Formula, System, Functional, Remark, Isotropic ²⁷Al hyperfine coupling a [MHz], Axial ²⁷Al hyperfine coupling b (A∥ = a + 2b) [MHz]
corundum (Al2O3), "F_O center, charge 0, spin 1/2, about C2 symmetry, nucleus: Al with 1 F at 1.78 Å and 5 O at 1.85 to 1.97 Å, 2.96 Å from the atom with the most spin, mean of 2 alike", DD-PBE0 on HSE06 geometries, this charge is never the stable one; the isotropic part lacks core polarization, 20.9, 1.70